Within LDA on r²SCAN geometries, slip by [0001] on (11-20) in AuSn [P63/mmc] (between atomic planes 2.18 Å apart) (remark: not checked against measurements) is found to have a γ_us (normal relaxation only) of 570 mJ/m².
Within PBEsol on r²SCAN geometries, slip by 1/6[11-2] on (111) in GaAs [F-43m] (in the glide set, under 2% compressive biaxial strain in the plane) (remark: not checked against measurements) is found to have a γ_us (normal relaxation only) of 1375 mJ/m² and a γ-surface energy at the full slip vector, atoms relaxed only perpendicular to the slip plane of 35.0 mJ/m².
Within HSE06 on r²SCAN geometries, slip by 1/3[1-100] on the (0001) plane in SiC [P63mc, No. 186] (6H stacking, glide-set slip, 10×10²⁰ h⁺/cm³ of free carriers) (remark: not checked against measurements) is found to have a γ_us (normal relaxation only) of 2519 mJ/m² and a γ-surface energy at the full slip vector, atoms relaxed only perpendicular to the slip plane of 1.7 mJ/m².
Slip by 1/2[1-10] on the (111) plane in InAs [F-43m, No. 216] (shuffle-set slip) was studied in HSE06 on r²SCAN geometries (remark: not checked against measurements; the cell has little or no gap), where its γ_us (normal relaxation only) equals 907 mJ/m².
Slip on (001) with slip vector [010] in NiGe [Pnma, No. 62] (interplanar spacing at the slip plane 1.00 Å, lattice parameters b < a < c) was studied in RPBE on r²SCAN geometries (remark: not checked against measurements), where its γ_us (normal relaxation only) equals 1293 mJ/m².
Within r²SCAN, slip by 1/2[1-10] on (111) in GaSb [F-43m] (in the shuffle set, with 2×10²⁰ free holes per cm³) (remark: not checked against measurements) is found to have an unstable stacking-fault energy, also relaxed sideways of 989 mJ/m² and a position of the unstable stacking fault as a fraction of the slip vector (normal and lateral relaxation) of 0.5.
Within PBEsol on r²SCAN geometries, slip by [010] on (100) in Ga2O3 [C2/m] (between atomic planes 1.82 Å apart, axes b < c < a) (remark: not checked against measurements) is found to have a γ_us (normal relaxation only) of 1362 mJ/m².
Slip by 1/6[11-2] on the (111) plane in ZnSe [F-43m, No. 216] (glide set, on the plane adjacent to a pre-existing intrinsic stacking fault, as in twinning) was studied in r²SCAN (remark: not checked against measurements), where its unstable stacking-fault energy with the perfect crystal as zero, atoms relaxed only normal to the slip plane equals 724 mJ/m², its fractional slip displacement at the energy maximum, relaxed only along the plane normal equals 0.5, its peak restoring shear stress from the GSFE curve, normal-only relaxation equals 10.22 GPa and its generalized stacking fault energy (GSFE) at the end of the slip path, referenced to the perfect crystal, relaxed only normal to the fault plane equals 18.2 mJ/m².
Slip by 1/3[-12-10] on (10-10) in BN [P63mc] (between atomic planes 1.47 Å apart) was studied in LDA on r²SCAN geometries (remark: not checked against measurements; the true top may lie between two points), where its unstable stacking-fault energy, also relaxed sideways equals 4725 mJ/m².
Within r²SCAN, slip by 1/2[1-10] on the (111) plane in AlSb [F-43m, No. 216] (shuffle plane, 2% in-plane biaxial compression) (remark: not checked against measurements) is found to have a γ_us (normal relaxation only) of 957 mJ/m², a fractional slip displacement at the energy maximum, relaxed only along the plane normal of 0.5 and a peak restoring shear stress from the GSFE curve, normal-only relaxation of 7.64 GPa.
Within r²SCAN, slip by [001] on (010) in PtGe [Pnma] (between atomic planes 1.86 Å apart, axes b < a < c) (remark: not checked against measurements) is found to have a γ_us (normal relaxation only) of 1440 mJ/m², a fractional slip displacement at the energy maximum, relaxed only along the plane normal of 0.27 and a peak restoring shear stress from the GSFE curve, normal-only relaxation of 14.82 GPa.
Within PBEsol on r²SCAN geometries, slip by 1/3[1-100] on the (0001) plane in Hf [P63/mmc, No. 194] (normal strain of +3% across the plane (positive = tensile), σ_⊥ held at the resulting value and its work included) (remark: not checked against measurements) is found to have a γ_us (normal relaxation only) of 383 mJ/m² and a γ-surface energy at the full slip vector, atoms relaxed only perpendicular to the slip plane of 281 mJ/m².
Within PBEsol on r²SCAN geometries, slip by 1/6[11-2] on the (111) plane in Cu3Pt [Pm-3m, No. 221] (cut between adjacent atomic planes with a spacing of 2.13 Å) (remark: not checked against measurements) is found to have a γ_us (normal relaxation only) of 197 mJ/m² and a γ-surface energy at the full slip vector, atoms relaxed only perpendicular to the slip plane of 129 mJ/m².
Within LDA on r²SCAN geometries, slip by 1/6[11-2] on the (111) plane in ZnTe [F-43m, No. 216] (glide set, hole-doped to 2×10²⁰ h⁺/cm³) (remark: not checked against measurements) is found to have a γ_us (normal relaxation only) of 680 mJ/m² and a γ-surface energy at the full slip vector, atoms relaxed only perpendicular to the slip plane of 23.2 mJ/m².
Within r²SCAN, slip by 1/6[11-2] on the (111) plane in C [Fd-3m, No. 227] (glide set, hole-doped to 2×10²⁰ h⁺/cm³) (remark: not checked against measurements) is found to have a γ_us (normal relaxation only) of 5696 mJ/m², a fractional slip displacement at the energy maximum, relaxed only along the plane normal of 0.5, a peak restoring shear stress from the GSFE curve, normal-only relaxation of 130.60 GPa and a γ-surface energy at the full slip vector, atoms relaxed only perpendicular to the slip plane of 294 mJ/m².
Slip by [100] on (010) in Sn [I41/amd] was studied in LDA on r²SCAN geometries (remark: not checked against measurements), where its γ_us (normal relaxation only) equals 323 mJ/m².
Slip by 1/3[1-100] on (0001) in InN [P63mc] (in the glide set, under 3% tensile strain along the plane's normal, counting the work against that constant stress) was studied in LDA on r²SCAN geometries (remark: not checked against measurements), where its γ_us (normal relaxation only) equals 1320 mJ/m² and its γ-surface energy at the full slip vector, atoms relaxed only perpendicular to the slip plane equals 51.1 mJ/m².
Slip by 1/2[1-11] on the (110) plane in CuBe [Pm-3m, No. 221] was studied in PBEsol on r²SCAN geometries (remark: not checked against measurements), where its γ_us (normal relaxation only) equals 752 mJ/m² and its γ-surface energy at the full slip vector, atoms relaxed only perpendicular to the slip plane equals 323 mJ/m².
Within HSE06 on r²SCAN geometries, slip by 1/3[1-100] on the (0001) plane in GaN [P63mc, No. 186] (glide set, hole-doped to 10×10²⁰ h⁺/cm³) (remark: not checked against measurements) is found to have a γ_us (normal relaxation only) of 1734 mJ/m² and a γ-surface energy at the full slip vector, atoms relaxed only perpendicular to the slip plane of 70.5 mJ/m².
Slip by [001] on (010) in GeO2 [P42/mnm] (between atomic planes 0.49 Å apart) was studied in PBEsol on r²SCAN geometries (remark: not checked against measurements), where its γ_us (normal relaxation only) equals 3038 mJ/m².
Slip by 1/2[1-10] on the (111) plane in Cu3Au [Pm-3m, No. 221] (glide-plane interlayer distance 2.19 Å, biaxially compressed by 2% parallel to the slip plane) was studied in RPBE on r²SCAN geometries (remark: not checked against measurements), where its γ_us (normal relaxation only) equals 386 mJ/m² and its γ-surface energy at the full slip vector, atoms relaxed only perpendicular to the slip plane equals 96.1 mJ/m².
Within PBEsol on r²SCAN geometries, slip by 1/2[1-10] on the (111) plane in GaP [F-43m, No. 216] (shuffle set, free-hole concentration of 2×10²⁰ cm⁻³) (remark: not checked against measurements) is found to have an unstable stacking-fault energy, also relaxed sideways of 1260 mJ/m².
Slip by 1/2[1-10] on the (110) plane in BeTe [F-43m, No. 216] was studied in r²SCAN (remark: not checked against measurements; the true top may lie between two points), where its unstable stacking-fault energy, also relaxed sideways equals 854 mJ/m² and its position of the unstable stacking fault as a fraction of the slip vector (normal and lateral relaxation) equals 0.5.
Within HSE06 on r²SCAN geometries, slip by 1/2[1-10] on the (111) plane in ZnS [F-43m, No. 216] (shuffle-set slip) (remark: not checked against measurements) is found to have an unstable stacking-fault energy, also relaxed sideways of 839 mJ/m².